Simulation summary

AgLi2Br3 (No. 12) was studied in GGA-PBE, where its minimum atomic pair distance r_min equals 2.749 Å. gadolinium orthogallate (No. 12) was studied in GGA-PBEsol, where its minimum atomic pair distance r_min equals 1.843 Å.